DFT results

Crystal, System, Functional, Remark, Result
OH-terminated amorphous SiO2 (4.1 OH nm⁻²), "bis(tert-butylimido)bis(dimethylamido)molybdenum adsorbed on a full inhibitor layer of (dimethylamino)trimethylsilane (bound by SiMe3(NMe2) + H* → SiC3H9* + C2H7N; 2.8 per nm²), 1.45 nm² slab cell, gas phase at 10 Pa", transition-state theory on rev-vdW-DF2//r2SCAN+rVV10, not checked against measurements; one patch of a glass that a learned potential made; the slab has a lower form; with estimated vibrations, "log10 θ_eq of the intact molecule at 250 °C, neglecting reactions -11.5"
bare Cu(111) vs. a-HfO2 (6.7 OH/nm²), "initial uptake of HfCl4 after the inhibitor (dimethylamino)trimethylsilane (100 Pa; a full layer wherever it stays), precursor gas at 10 Pa", transition-state theory on optB88-vdW//r2SCAN+rVV10 (no better than guessing on published processes), "r2SCAN+rVV10 missed its lab check on sticking probabilities; first steps on ideal surfaces, not a film's selectivity; one patch of a glass that a learned potential made; the limits are for a further step that takes 1 s or no time; this approach missed its lab check on selectivity; uptake on HfO2 may be too high", "lower limit of log10 of the uptake-rate ratio Cu(111)/HfO2 at 150 °C -8.1; lower limit of log10 of the uptake-rate ratio Cu(111)/HfO2 at 250 °C -9.6; upper bound for the uptake rate on Cu(111) relative to that on HfO2, as log10, at 150 °C 2.8; upper bound for the uptake rate on Cu(111) relative to that on HfO2, as log10, at 250 °C 3.4"